First-principles data

HSE06 hybrid DFT predicts that SnGeTe3 [P-31m] has a density of states within about 0.4 eV of the Fermi level of 0.282 states/eV per atom.
vdW-DF-cx predicts that ordered K0.5Rb0.5F2 [Cmmm] (remark: doubtful: the average over energy may be far from the value at the Fermi level itself, and can even change the other way) has a density of states within about 0.4 eV of the Fermi level of 0.920 states/eV per atom.
HSE06 hybrid DFT predicts that Y3Ag2Al [P4/mmm] has a density of states within about 0.4 eV of the Fermi level of 0.488 states/eV per atom.
HSE06 hybrid DFT gives MnCo2Bi [Immm] a density of states within about 0.4 eV of the Fermi level of 0.544 states/eV per atom, a spin polarisation near the Fermi level of -60.93 % and a largest spin moment on one atom of 4.061 μB.
DFT (PBEsol) gives LaYZnGa [Imm2] a density of states within about 0.4 eV of the Fermi level of 0.793 states/eV per atom and a highest zone-centre vibration of the computed cell of 163.7 cm⁻¹.
LDA (VWN) predicts that NbMo2In9 [Fmmm] has a density of states within about 0.4 eV of the Fermi level of 0.563 states/eV per atom, a spin polarisation near the Fermi level of 8.28 % and a largest spin moment on one atom of 0.464 μB.
DFT-LDA predicts that Hf2ZrIr6Pt3 [C2/m] (ε_biax = -1.5% in the (001) plane) has a density of states within about 0.4 eV of the Fermi level of 0.514 states/eV per atom.
r2SCAN meta-GGA predicts that ScMnNi2 [P4/mmm] has a density of states within about 0.4 eV of the Fermi level of 0.539 states/eV per atom, a spin polarisation near the Fermi level of -46.01 %, a highest zone-centre vibration of the computed cell of 282.7 cm⁻¹ and a largest spin moment on one atom of 3.886 μB.
DFT-LDA predicts that Fe4ZnGa3Al4 [Imm2] has a density of states within about 0.4 eV of the Fermi level of 0.695 states/eV per atom.
r2SCAN+D3(BJ) gives SrCaPtAu [C2] a density of states within about 0.4 eV of the Fermi level of 0.359 states/eV per atom.
TM predicts that MgY2ScN [P4/mmm] has a density of states within about 0.4 eV of the Fermi level of 0.694 states/eV per atom.
r2SCAN+D3(BJ)-ATM predicts that ZrV2N3 [R32] (in the ZrNb2N3 lattice) has a density of states within about 0.4 eV of the Fermi level of 0.390 states/eV per atom, a spin polarisation near the Fermi level of -27.64 % and a largest spin moment on one atom of 1.592 μB.
r2SCAN meta-GGA gives MgAgSeSO6 [Cm] a density of states within about 0.4 eV of the Fermi level of 0.259 states/eV per atom and a highest zone-centre vibration of the computed cell of 1106 cm⁻¹.
HSE06 hybrid DFT gives Ba10CaLa [I4/mmm] (remark: doubtful: it relaxed to a cell whose proportions differ from the given one's by over 8%) a density of states within about 0.4 eV of the Fermi level of 1.275 states/eV per atom.
r2SCAN meta-GGA gives Ti2MoAlC2 [P63mc] a density of states within about 0.4 eV of the Fermi level of 0.338 states/eV per atom.
DFT (PBEsol) predicts that CaInPd2 [P4/mmm] has a density of states within about 0.4 eV of the Fermi level of 0.353 states/eV per atom, a highest zone-centre vibration of the computed cell of 260.1 cm⁻¹ and an energy of mixing from CaPd and InPd in the Pm-3m structure of -56.66 meV/atom.
r2SCAN meta-GGA gives CoNi3V2Si6 [Fmm2] a density of states within about 0.4 eV of the Fermi level of 0.498 states/eV per atom, a highest zone-centre vibration of the computed cell of 407.0 cm⁻¹ and an energy of mixing from Co2VSi3 and Ni2VSi3 in the P-4m2 structure of -22.73 meV/atom.
LAK gives HfRu2TiO8 [Cmm2] a density of states within about 0.4 eV of the Fermi level of 0.448 states/eV per atom.
r2SCAN meta-GGA gives Y2ScRh3Ni3In3 [Imm2] a density of states within about 0.4 eV of the Fermi level of 0.636 states/eV per atom, a highest zone-centre vibration of the computed cell of 235.6 cm⁻¹ and an energy of mixing from ScRhNiIn and YRhNiIn in the F-43m structure of 1.102 meV/atom.
TM predicts that Zr4Al5B3 [P-6m2] has a density of states within about 0.4 eV of the Fermi level of 0.173 states/eV per atom.
DFT-LDA gives ordered LaRuSi0.5Ge0.5 [Imma] a density of states within about 0.4 eV of the Fermi level of 0.701 states/eV per atom.
DFT-LDA gives CoPtCu10 [C2/m] (at 1.5 GPa) a density of states within about 0.4 eV of the Fermi level of 0.599 states/eV per atom, a spin polarisation near the Fermi level of -41.93 % and a largest spin moment on one atom of 1.156 μB.
DFT-LDA gives V2CrMo2 [I4mm] a density of states within about 0.4 eV of the Fermi level of 0.703 states/eV per atom.
r2SCAN meta-GGA predicts that ordered Ba0.25Sr0.75NiSi [I4mm] has a density of states within about 0.4 eV of the Fermi level of 0.649 states/eV per atom.